Ir(111), with a quarter layer of O in fcc hollows (2×2), surface Ir atom (bonded to 9 Ir, and to O and C of the adsorbate; 1.3 Å below the adsorbate-free surface's top heavy atom) beside reacted Cr(CO)6 (split into C4CrO4 (on Ir), CO2 (with O from the slab, with no bond to the surface) and CO (on Ir)), coverage 0.98 per nm²
functional: PBEsol ΔSCF on r2SCAN+rVV10 geometries
remark: its lab check passed, but had no case like this; other products may be lower
Ir 4f7/2 binding energy (referenced to the Fermi level, calibrated to one measured line): 60.50 eV
Ir 4f7/2 CLS relative to the substrate component: -0.30 eV